Calculated properties

| compound | space group | method | bulk modulus [GPa] |
|---|---|---|---|
| ordered BaTe0.25Se0.75 | R-3m | PET-MAD-S 1.6+D3(BJ) (machine-learned potential) | 38 |